| Formula | Space group | System | Functional | Remark | Electronic DOS in a window of about ±0.2 eV centered on the Fermi energy [states/eV per atom] |
|---|---|---|---|---|---|
| Ag3Zn | C2/m | (010) surface, 7.1 Å film | LDA | - | 0.335 |
| intermetallic CuAuSn | - | film with its surfaces parallel to the (001) planes, about 13 Å thick ({001} on the underlying tetragonal axes), with Pb for the outermost Sn | PBE | doubtful | 0.420 |
| orthorhombic Mo3TiCN | Imm2, No. 44 | (100) surface, 6.4 Å film | LDA | - | 0.906 |
| intermetallic AuPdSn2 | - | film with its surfaces parallel to the (11-20) planes, about 8 Å thick, with Pb for the outermost Sn | r2SCAN | - | 0.571 |